Computed values

When the (001) surface of SrNi2B2 in Cmcm (ending in half a plane of Sr over B) is calculated with r2SCAN, the surface energy γ is 0.9 J/m². We ran r2SCAN on the (100) melilite-type ZnBa2Ge2O7 surface (top layer O, then Ba) and found that its surface energy γ is 1.0 J/m². We ran r2SCAN on the (103) surface of Ba2Zn3As2O2 in I4/mmm (ending in half a plane of ZnO over BaZn) and found that its surface energy γ is 0.7 J/m². We ran r2SCAN on the (0001) CuTi5Sb3 surface in No. 193 (top layer half a layer of Ti2Cu, then Ti3Sb3) and found that its surface energy γ is 1.4 J/m². We ran r2SCAN on the (110) surface of W2Ga5 in P4/mbm (ending in 2 Ga (out of WGa2) over W (out of WGa2) and 2 Ga) and found that its surface energy γ is 1.5 J/m². We ran r2SCAN on the (100) Ga4CaO7 surface in No. 15 (top layer O, then Ga) and found that its surface energy γ is 1.3 J/m². We ran r²SCAN+U on the (0001) GaInMnF6 surface in No. 149 (top layer half a layer of In, then 3 F) and found that its surface energy γ is 0.1 J/m². When the (100) surface of C8H9CoNO6 in P-1 (ending in H (out of CH) over O, H, H, O, H, HN, O, CoH, C (out of CH) and HO) is calculated with r²SCAN+rVV10, the surface energy γ is 0.3 J/m². When the (21-34) RuCa3O6 surface in No. 148 (top layer Ca3O6, then 2 Ru) is calculated with r2SCAN, the surface energy γ is 0.9 J/m². We ran r2SCAN on the (10-10) Ti4AlN3 surface in No. 194 (top layer half a layer of Ti4N2, then AlTi2N2) and found that its surface energy γ is 2.9 J/m². We ran r²SCAN+rVV10 on the (10-1) La6P5F surface in No. 12 (top layer La6P5F, then La6P5F) and found that its surface energy γ is 0.8 J/m². When the (10-1) calcium aluminum silicon nitride surface in No. 4 (top layer N, then Si) is calculated with r2SCAN, the surface energy γ is 1.6 J/m². We ran r2SCAN on a (100) slab of bodieite (Bi2SO10Te2) (top layer O, then O and Bi) and found that its surface energy γ is 0.5 J/m². When the (100) PtMgSi surface in No. 62 (top layer half a layer of Mg, then half a layer of Mg and Pt) is calculated with r2SCAN, the surface energy γ is 1.1 J/m². We ran r2SCAN on the (0001) ordered Hf0.5Zr0.5AuGa surface in No. 187 (top layer half a layer of Zr, then Ga) and found that its surface energy γ is 1.8 J/m². When the (001) rubidium cadmium tribromide surface in No. 62 (top layer Br, then Rb) is calculated with r²SCAN+rVV10, the surface energy γ is 0.3 J/m².